Computed values

Formula & Symmetry & Theory & Remark & Result & lab value \\
\hline
orthorhombic HMoNaO$_5$Zn & Pnma & DFT-r2SCAN & - & energy above hull 0.0 meV/atom; cohesive energy 4.65 eV/atom; density 3.99 g/cm³ & density = 3.965 g/cm³ (single crystal, calculated from lattice parameters, X-ray) \\
orthorhombic CHfSc & Pmmn & DFT-r2SCAN & - & elastic constant (C11) 259 GPa; elastic constant (C12) 61.3 GPa; elastic constant (C13) 49.6 GPa; elastic constant (C22) 324 GPa; elastic constant (C23) 56.5 GPa; elastic constant (C33) 174 GPa & - \\
rhombohedral Br$_8$K$_3$MgTl$_3$ & R$\bar{3}$m & r2SCAN+rVV10 & - & electrons per atom (filled shells, K 3p) 6.0; band centre from the valence band top (filled shells, K 3p) -12.37 eV; electrons per atom (filled shells, Tl 6s) 2.0; band centre from the valence band top (filled shells, Tl 6s) -3.45 eV; electrons per atom (filled shells, Tl 6p) 0.8; electrons per atom (filled shells, Br 4p) 5.6 & - \\
Mg2ScPaS6 & R3 & DFT-r2SCAN & - & electron density of states mass 30 m_e; effective density of conduction states at 300 K 4.2e+21 per cm³; distance to the next conduction band 0.10 eV; hole mass 2.4 m_e; hole density of states mass 7.0 m_e; effective density of valence states at 300 K 4.6e+20 per cm³ & - \\
La8Bi4SbTe3 & R-3m & r2SCAN+rVV10 & - & colour CIELAB (L*) 66; colour CIELAB (a*) 0.00; colour CIELAB (b*) -1; colour CIELAB (C*) 1 & - \\
hexagonal NbReSi & P$\bar{6}$2m & DFT-r2SCAN & - & shear modulus 133 GPa; Young's modulus 341 GPa; Poisson ratio 0.28; density 11.5 g/cm³; hydrostatic bulk modulus 260 GPa; universal anisotropy index 0.32 & - \\
tetragonal Au$_3$Ca$_2$La & P4/mmm & DFT-r2SCAN & - & interband ε2 (0.5 eV) 67; interband ε2 (0.75 eV) 45; interband ε2 (1 eV) 23; interband ε2 (1.25 eV) 15; interband ε2 (1.5 eV) 11; interband ε2 (2 eV) 6.0 & - \\
Ba2CuCr2F14 & C2/c & r2SCAN+U & - & magnetisation 0.13 T & - \\
NaAgZr2F11 & P-1 & DFT-r2SCAN & - & electrons per atom (filled shells, Ag 4d) 9.2; band centre from the valence band top (filled shells, Ag 4d) -2.08 eV; electrons per atom (filled shells, Zr 4d) 1.5; band centre from the valence band top (filled shells, Zr 4d) -4.09 eV; electrons per atom (filled shells, F 2p) 5.6; band centre from the valence band top (filled shells, F 2p) -3.01 eV & - \\
Pt2GaGe & Pmmn & DFT-r2SCAN & - & mean Bader charge (Pt) -0.74 e; mean Bader charge (Ga) 0.79 e; mean Bader charge (Ge) 0.70 e & - \\
tetragonal Ac$_2$CaNTl & P4/mmm & r2SCAN+rVV10 & - & sunlight absorbed by an opaque piece 53 %; daylight through a 10 nm film 31 %; width of hyperbolic range 0.00 eV; mean interband ε2 from 800 to 2500 nm 21 & - \\
triclinic AsBiNiO$_5$ & P$\bar{1}$ & r2SCAN+U & - & mean Bader basin volume (Bi) 19.4 Å³; mean Bader basin volume (Ni) 9.0 Å³; mean Bader basin volume (As) 7.8 Å³; mean Bader basin volume (O) 13.7 Å³ & - \\
Hf6CuAs2 & P-62m & DFT-r2SCAN & metallic, and in good metals electrons carry most of the heat & bulk over shear modulus 1.80; longitudinal sound speed 4.43 km/s; transverse sound speed 2.50 km/s; mean sound speed 2.78 km/s; Debye temperature 311 K; minimum lattice thermal conductivity 0.74 W/(m K) & - \\
rhombohedral AmCl$_6$Cs & R$\bar{3}$m & r2SCAN+rVV10 & - & hole mass (in the ab plane) 2.8 m_e & - \\
orthorhombic titanium nitride fluoride & Pmmn & r2SCAN+rVV10 & - & mean Bader basin volume (Ti) 7.3 Å³; mean Bader basin volume (N) 12.9 Å³; mean Bader basin volume (F) 13.8 Å³ & - \\
tetragonal Au$_2$Mg$_2$Sr & P4/mmm & DFT-r2SCAN & - & colour CIELAB (L*) 92; colour CIELAB (a*) -1; colour CIELAB (b*) 3; colour CIELAB (C*) 3 & - \\